DFT results

AgAl (R-3m), In substitutional on Ag (In_Ag), 1 in 16 by DFT (LDA) (remark: doubtful: it includes the strain energy of another functional's geometry) → energy of substitution 0.55 eV